C6H18O6OsP3S6 (space group C2/c, monoclinic); r²SCAN+rVV10; site-resolved magnetic moment (Os) 0.59 Bohr magnetons
Sr2CuRhO6 (space group I4/m); r2SCAN; site-resolved magnetic moment (Cu) 0.79 Bohr magnetons; site-resolved magnetic moment (Rh) 1.15 Bohr magnetons
Mn2O3F (space group Cmcm, orthorhombic); r²SCAN+U; site-resolved magnetic moment (F) 0.06 Bohr magnetons
Mo3FePtN (space group P2_13, cubic); r2SCAN; site-resolved magnetic moment (Mo) -0.06 Bohr magnetons; site-resolved magnetic moment (Fe) 2.95 Bohr magnetons; site-resolved magnetic moment (Pt) 0.09 Bohr magnetons
CrSnSe3 (space group R-3); r²SCAN+rVV10; site-resolved magnetic moment (Cr) 2.98 Bohr magnetons; site-resolved magnetic moment (Sn) 0.03 Bohr magnetons; site-resolved magnetic moment (Se) -0.09 Bohr magnetons
Cu2OI (space group I-42d); r2SCAN; site-resolved magnetic moment (Cu) 0.33 Bohr magnetons; site-resolved magnetic moment (O) 0.17 Bohr magnetons; site-resolved magnetic moment (I) 0.14 Bohr magnetons
Ba2ZrVS6 (space group Fm-3m, cubic); r2SCAN; site-resolved magnetic moment (V) 1.08 Bohr magnetons; site-resolved magnetic moment (S) -0.04 Bohr magnetons
Co(BF4)2 (space group C2/c, monoclinic); r²SCAN+U+rVV10; site-resolved magnetic moment (Co) 2.63 Bohr magnetons
Fe4Ni5Pt4 (space group I4/m); r2SCAN; site-resolved magnetic moment (Fe) 3.27 Bohr magnetons; site-resolved magnetic moment (Pt) 0.37 Bohr magnetons
AcAl2CrO6 (space group C2/c, monoclinic); r²SCAN+U; site-resolved magnetic moment (Cr) 2.47 Bohr magnetons
NiPd4Au (space group Pmmm); r2SCAN; site-resolved magnetic moment (Ni) 1.21 Bohr magnetons; site-resolved magnetic moment (Au) 0.03 Bohr magnetons
Eu2Cu(SO4)2(OH)4 (space group P2_1/c, monoclinic); r2SCAN; site-resolved magnetic moment (Eu) 6.13 Bohr magnetons; site-resolved magnetic moment (Cu) 0.42 Bohr magnetons
Cr5Ge3B (space group P6_3/mcm, hexagonal); r2SCAN; site-resolved magnetic moment (Ge) -0.11 Bohr magnetons; site-resolved magnetic moment (B) -0.21 Bohr magnetons
Rb2CePa2Te6 (space group C2/m, monoclinic); r²SCAN+rVV10; site-resolved magnetic moment (Ce) 1.08 Bohr magnetons; site-resolved magnetic moment (Pa) 1.33 Bohr magnetons
PaTeI2 (space group Cm, monoclinic); r²SCAN+rVV10; site-resolved magnetic moment (Pa) 0.92 Bohr magnetons; site-resolved magnetic moment (Te) -0.07 Bohr magnetons
CrUO4 (space group Pbcn, orthorhombic); r²SCAN+U; site-resolved magnetic moment (Cr) 2.39 Bohr magnetons; site-resolved magnetic moment (U) 0.98 Bohr magnetons; vs observed: ordered moment 2.4 μB (for Cr)